[PET-MAD-S 1.6 (machine-learned potential)] Nb4HfC2N3 (R3m): enthalpy of formation = -1.1 eV/atom
[MACE-MPA-0+D3(BJ) (machine-learned potential)] AuInP2O6 (C2): enthalpy of formation = -1.6 eV/atom
[GGA-PBE] indium aluminum phosphide (InAl2P3) (P3m1), P = 2 GPa (remark: without LO-TO splitting): top zone-centre optical mode = 442 cm-1
[GGA-PBE] InB3P4 (P-43m), +1.6% axial strain in the [111] direction: strain energy = 2.416 meV/atom, σ (uniaxial, tension positive) = 3.302 GPa
[HSE] ZnHgSSe (P3m1), ε_biax = +0.8% in the (0001) plane: calculated band-gap energy = 0.8 eV
[HSE06@PBE] Na2LiF3 (P-3m1), +2% biaxial strain in the (0001) plane, other dimensions held: calculated band-gap energy = 8.5 eV
[SevenNet-l3i5 (machine-learned potential)] niobium molybdenum nitride (NbMoN2) (P-3m1): enthalpy of formation = -0.5 eV/atom
[r²SCAN] scandium copper indium oxide (ScCu2InO4) (C2/m) (remark: doubtful): directionally averaged hole effective mass (harmonic mean) = 3.533 m0